At the level of a collision-limit estimate on r²SCAN-D4//PBE0-D3(BJ), the gas-phase reaction Mn(SiH3)(CO)5 → Mn(SiH3)(CO)4 + CO (remark: not checked against measurements) shows a log10 of an upper bound on the high-pressure rate constant in s⁻¹ (200 °C) of -3.8, a log10 of an upper bound on the high-pressure rate constant in s⁻¹ (300 °C) of 0.1 and a log10 of an upper bound on the high-pressure rate constant in s⁻¹ (400 °C) of 2.9.
At the hybrid DFT (HSE06) level, 2 Cl added to a regular Si-Si bond near the interface of SiO2 on the (001) face of Si (model 2) (1.9 Å into the Si from interface 1) (remark: one site in one model; one charge is only metastable; the defect moves or rebonds away from this site; its rebonding leaves an atom further out short of a bond; this method missed its lab check) shows a transition level above valence band of Si (+2/+1) of -0.29 eV.
According to DFT (r2SCAN), H interstitial at the Lomer dislocation in C (Fd-3m, #227) (Burgers vector 1/2⟨110⟩, line along ⟨110⟩, glide plane (001), core structure: 5/7 ring, one defect per 10.1 Å of line) (remark: this method missed its lab check in Si; the crystal between the cell's cores is strongly sheared) has a binding energy to the dislocation (positive if they attract, charge 0) of 3.95 eV, a binding energy to the dislocation (positive if they attract, charge +1) of 3.22 eV and a binding energy to the dislocation (positive if they attract, charge -1) of 4.84 eV.
At the LAK on r²SCAN geometries level, an O atom (bonded to 3 Ga at 1.84 to 1.98 Å) in amorphous InGaO_x (In/Ga = 1/2) (defect-free, quenched sample 7) (remark: such values missed their lab check; a learned potential made the glass) shows a quadrupole coupling C_Q of ¹⁷O of 4.95 MHz.
According to LAK on r²SCAN geometries, an O atom (bonded to 1 In, 2 Ga and 1 Zn; 3.74 Å from the defect) at an O vacancy with one H 5.5 Å away (charge +1; as H on metal; the missing O was bonded to 1 In and 2 Ga; the metals nearest to the vacant site are Ga at 1.8 Å, Ga at 2.1 Å, In at 2.3 Å, Ga at 2.8 Å and Ga at 3.3 Å) in a-In–Ga–Zn–O with cation ratio In:Ga:Zn = 2:3:1 (remark: such values missed their lab check; a learned potential made the glass) has a quadrupole coupling C_Q of ¹⁷O of 3.82 MHz.
At the HISS level, the carbon–vacancy complex (C(Si)–V(O)) in alpha-quartz SiO2 (net spin 1 μB at charge +1 and 0 μB at charge 0, in a metastable form at charge 0) (remark: one charge is never the lowest (negative U); one vibration describes it poorly; such values missed their lab check) shows a Huang Rhys factor (charge +1, from the geometry of charge 0) of 160, an effective phonon energy (charge +1, along the +1/0 configuration coordinate) of 21 meV, a Huang Rhys factor (charge 0, from the geometry of charge +1) of 82, an effective phonon energy (charge 0, along the +1/0 configuration coordinate) of 36 meV and an emission width at 0 K (electron capture at charge +1) of 0.50 eV.
According to r²SCAN with a full core hole, a random O atom in amorphous InGaZnO4 of low density (4.75 g/cm³) (defect-free) (remark: such values missed their lab check; a learned potential made the glass) has a centroid of the O K-edge absorption (over 528 to 548 eV, with 1 eV broadening, calibrated to ZnO's measured peak, mean over the 3 sites where it's bonded to 2 In, 1 Ga and 1 Zn) of 538.49 eV, a centroid of the O K-edge absorption (over 528 to 548 eV, with 1 eV broadening, calibrated to ZnO's measured peak, mean over the 4 sites where it's bonded to 2 In and 1 Zn) of 538.28 eV, a centroid of the O K-edge absorption (over 528 to 548 eV, with 1 eV broadening, calibrated to ZnO's measured peak, mean over the 6 sites where it's bonded to 1 In and 2 Ga) of 538.63 eV, a centroid of the O K-edge absorption (over 528 to 548 eV, with 1 eV broadening, calibrated to ZnO's measured peak, mean over the 14 sites where it's bonded to 1 In, 1 Ga and 1 Zn) of 538.60 eV, a centroid of the O K-edge absorption (over 528 to 548 eV, with 1 eV broadening, calibrated to ZnO's measured peak, mean over the 4 sites where it's bonded to 1 In, 1 Ga and 2 Zn) of 538.44 eV and a centroid of the O K-edge absorption (over 528 to 548 eV, with 1 eV broadening, calibrated to ZnO's measured peak, mean over the 4 sites where it's bonded to 1 In and 2 Zn) of 538.46 eV.
According to binary-encounter-Bethe (BEB) theory on G0W0 levels//ωB97X-D3(BJ), gaseous Co(allyl)(CO)3 (name: (allyl)tricarbonylcobalt) (remark: not checked against measurements) has a peak total electron-impact ionization cross section of 20.7 Å² and an electron energy at the peak of the ionization cross section of 92 eV.
At the DFT (r2SCAN) level, S at the Ru(0001)/TiN(111) coincidence interface with N-terminated TiN (one solute atom per 1.01 nm², matched at 16:13 surface cells, rotated by 13.9°, TiN strained by 0.3% and 0.3%) (remark: this method missed its lab check; an idealized interface, with no sites tried inside the TiN) shows a Rice-Wang change in the work of separation per solute atom (negative if embrittling) (solute on the Ru fracture surface) of -2.86 eV and a change in the work of separation per area (solute on the Ru fracture surface) of -0.45 J/m².
At the LC-ωPBE-D3(BJ)/SMD//B3LYP-D4 level, the aqueous oxidation of the Si-H bond of Si(SiH3)F2-H (a cluster model of silicon) by ClO⁻ (3 further explicit waters, etchant at 1 mol/L, multistep oxidation) (remark: this method missed its lab check) shows a Gibbs energy of the reactant complex relative to the separated reactants (25 °C) of 30.3 kJ/mol, a Gibbs energy of the intermediate relative to the separated reactants (adduct, 25 °C) of -8.9 kJ/mol, a Gibbs energy of the second transition state relative to the separated reactants (H-O forms, Si-H breaks and O-Cl breaks, 25 °C) of 62.9 kJ/mol and a Gibbs energy of the product complex relative to the separated reactants (25 °C) of -415.5 kJ/mol.
According to LAK on r²SCAN geometries, an O atom (bonded to 2 In, 1 Ga and 1 Zn; 3.18 Å from the defect) at interstitial H (charge -1; as a hydroxyl; nearest metals In at 2.6 Å, Zn at 2.6 Å, Zn at 2.6 Å, In at 2.7 Å and In at 2.8 Å) in a-In–Ga–Zn–O with cation ratio In:Ga:Zn = 2:1:2 (remark: such values missed their lab check; a learned potential made the glass; it may ionize in a larger cell; metals trap two of the electrons, and in HSE06 such forms are almost never as stable as charge +1) has a quadrupole coupling C_Q of ¹⁷O of -3.52 MHz.
At the r²SCAN+rVV10 level, the band of the O-H stretch of OH bonded to Ge (one mode per cell) at the reacting site after the step O-H* + HfCl4 → O-HfCl3* + HCl on Ge(100)-(2×1), with one OH and one H on each dimer, and every OH on the same side of the row (1.3 nm² cell) (remark: not checked against measurements; the product may have lower forms) shows an infrared intensity (per cell, field normal to the surface) of 20 km/mol.
At the hybrid DFT (HSE06) level, an O vacancy near the interface of Al2O3 on As-terminated GaAs(001) (4.0 Å into the amorphous Al2O3 from interface 1, the upper As-terminated (001) face of GaAs against Al2O3, at a site bonded to 3 Al) (remark: one site in one model; not converged with the cell's size; a lower structure may be missing; this method missed its lab check; includes rebonding) shows a mass-weighted displacement ΔQ between the charge states (+2/0) of 10.9 amu^½ Å.
At the DFT (PBEsol) level, Mn substituting for Sc at the Σ11 (113)[1-10] symmetric tilt grain boundary in L12 Al3Sc (0.9 solute atoms per nm²) shows a magnetic moment of the Mn solute of 2.73 μB.
At the LAK on r²SCAN geometries level, Mn-doped InGaZnO4 (R3m, 11.1% of Ga sites substituted, 1.4×10²¹ cm⁻³) (crystal with Ga and Zn in separate layers, periodic array of neutral dopants, at the undoped r2SCAN lattice, no spin-orbit coupling) (remark: not checked against measurements; the valence band edge is ill-defined) shows a calculated mean energy of the majority-spin impurity band in the gap (above the valence band edge) of 0.09 eV, a calculated bottom of the majority-spin impurity band in the gap (above the valence band edge) of 0.01 eV, a calculated top of the majority-spin impurity band in the gap (above the valence band edge) of 0.15 eV, a filling of the majority-spin impurity band in the gap of 100 %, a share on Mn of the majority-spin impurity band in the gap of 46 % and a share on Mn's neighbors of the majority-spin impurity band in the gap of 24 %.
At the DFT (PBEsol) level, a single Ti adatom on W(211) shows an energy change on exchange with a surface atom of 0.352 eV.
According to LAK on r²SCAN geometries, an O atom (bonded to 1 In and 2 Ga at 1.84 to 2.13 Å) in amorphous InGaO_x (In/Ga = 1/5) (defect-free, quenched sample 5) (remark: such values missed their lab check; a learned potential made the glass) has a quadrupole coupling C_Q of ¹⁷O of 5.14 MHz.
At the DD-r²SCAN level, gold incorporated on the aluminum sublattice (Au(Al)) in AlN (net spin 1 μB at charge -1 and 0 μB at charge -2) shows a transition level above valence band (-1/-2) of 3.25 eV and a transition level below conduction band (-1/-2) of 3.40 eV.
According to DD-PBE0 on HSE06 geometries, copper incorporated on the tin sublattice (Cu(Sn)) in tetragonal rutile SnO2 (charge 0, spin 3/2, about C2v symmetry, nucleus: O with 1 Cu at 2.01 Å and 2 Sn at 2.05 Å, 2.01 Å from the atom with the most spin, mean of 4 alike) (remark: the ground state is unsure) has an isotropic ¹⁷O hyperfine coupling a of -20.4 MHz, an axial ¹⁷O hyperfine coupling b (A∥ = a + 2b) of -8.30 MHz, a quadrupole coupling eQVzz/h of ¹⁷O of 7.21 MHz and a net spin on the atom (in its Voronoi cell) of 0.165 electrons.
At the DFT-LDA level, a coherent periodic TiO2/SiO2 multilayer in the anatase structure with (100)-oriented layers (2 and 1 cation planes in turn, stress-free, space group P1, the ideal anatase cell's axes, single domain at 0 K and fixed strain) (remark: the same calculation in r2SCAN+rVV10 missed its lab check) shows a lowest principal static permittivity of 20.1, a middle principal static permittivity of 25.9 and a highest principal static permittivity of 32.4.
At the DFT (PBEsol) level, the band of the rock of CH2 bonded to C and three Mo (one mode per cell) at the reacting site before the step Et* → CH2=CH2* + H* (earlier: Et is adsorbed alone) on clean (110) surface of molybdenum (1.1 nm² cell) (remark: such values missed their lab check in r2SCAN+rVV10) shows a harmonic wavenumber of 654 cm-1.
At the ωB97X-D3(BJ) level, the gas-phase ligand exchange Ti(CH3)2Cp2 + AlH3 → TiH(CH3)2Cp + AlH2Cp shows a transition-state entropy at 298 K and 1 bar (relative to the separated reactants, singlet path, step 1 of 2) of -162.3 J/(mol K) and a zero-point contribution to the transition-state enthalpy (relative to the separated reactants, singlet path, step 1 of 2) of 12.3 kJ/mol.
At the r²SCAN + Kubo-Greenwood on PBEsol geometries level, amorphous Mo54Si36N10 (melt-quenched, atoms at rest) (remark: this method missed its lab check on glasses; quenched so fast that a real film may be bonded otherwise; a learned potential made the glass) shows a residual resistivity of 185 μΩ cm.
According to DFT (r2SCAN), a Zn atom (bonded to 4 O; 3.93 Å from the defect) at interstitial H (charge -1; as H on metal; nearest metals Zn at 1.7 Å, Zn at 1.7 Å, Zn at 1.9 Å, Zn at 3.1 Å and Zn at 3.2 Å) in amorphous InZnO_x (In/Zn = 1/5) (remark: such values missed their lab check; a learned potential made the glass; usually not the lowest form at this charge) has a quadrupole coupling C_Q of ⁶⁷Zn of 30.6 MHz and a field-gradient asymmetry η of 0.67.
At the transition-state theory on HSE06-D3(BJ)//r²SCAN+rVV10 level, the reaction Bi (adatom) + Si (top layer) → Bi (top layer) + Si (adatom) (an adatom's exchange into the top layer) on clean Si(001)-2x1 with its in-plane lattice constant changed by −1.5% (2.29 nm² cell) (remark: not checked against measurements; a structure isn't fully relaxed; its electronic state is in doubt; may be too high, as neighbouring dimers tilt alike at a saddle) shows a log10 of the rate constant of crossing the barrier in s⁻¹ (400 °C) of 3.6, a log10 of the rate constant of crossing the barrier in s⁻¹ (600 °C) of 5.8, a log10 of the rate constant of crossing the barrier in s⁻¹ (800 °C) of 7.1 and a log10 of the rate constant of crossing the barrier in s⁻¹ (1000 °C) of 8.1.
At the r²SCAN on HSE06 geometries level, F on C's site next to Si on C's site in 4H-SiC (P63mc) (4H polytype, charge 0, spin 1/2, on the quasi-cubic site of C and the quasi-cubic site of C, about C1 symmetry, nucleus: C with 4 Si at 1.86 to 1.89 Å, 4.98 Å from the atom with the most spin) (remark: in a test radical the isotropic part was over 25% off the all-electron value) shows an isotropic ¹³C hyperfine coupling a of 28.0 MHz and an axial ¹³C hyperfine coupling b (A∥ = a + 2b) of 2.10 MHz.
At the RPBE on r²SCAN geometries level, a cadmium interstitial (Cd(i)) in Ta2C (P-3m1, #164) (remark: not checked against measurements; it pushes an atom of C off its site) shows a solution energy (against bulk Cd) of 8.51 eV.
According to r²SCAN on r²SCAN+rVV10 geometries, a Cl atom (bonded to Si) of intact adsorbed SiHCl3 on clean (111) surface of aluminum (coverage 0.91 per nm²) (remark: partly dissociated, with a bond stretched by over 18%; at best metastable, as a reacted form is lower) has a Bader charge of Cl (ground state) of -0.75 e.
According to B3LYP-D4/C-PCM with no outer waters, aqueous-phase [Pt(NO3)(OH)3(H2O)2] (octahedral, singlet, ligand bound by 1 O; ligand, in any protonation state: nitrate) has a O-H bond length of the most positive H of 0.975 Å, a zero-point energy of 286.7 kJ/mol and a coordination number of Pt of 6.
According to r²SCAN+rVV10, the reaction Ti* + 4 F* + 2 H2(g) → Ti vacancy + TiH2F2(g) + 2 HF(g) at a top Ti atom (originally bonded to 4 O and 2 F) on fluorinated anatase TiO2(101), with 10.3 F per nm² (1.16 nm² cell) (remark: this method missed its lab check on which materials etch) has an overall reaction energy per atom removed of 7.94 eV.
According to DD-r²SCAN, a nitrogen interstitial (N(i)) in monoclinic ZrO2 (P2_1/c, #14) (net spin 1 μB at charge +2 and 0 μB at charge +1) (remark: the host also self-traps holes; such values missed their lab check) has a vertical emission energy if radiative (hole capture at charge +1) of 0.69 eV and a vertical photoionization energy (hole release from charge +2) of 4.62 eV.
At the DD-PBE0 on HSE06 geometries level, Te on Si's site next to interstitial O in diamond cubic Si (Fd-3m) (charge +1, spin 1/2, about Cs symmetry, nucleus: Si with 4 Si at 2.35 to 2.36 Å, 3.63 Å from the atom with the most spin, mean of 2 alike) (remark: probably depends on the cell's size) shows a net spin on the atom (in its Voronoi cell) of 0.012 electrons.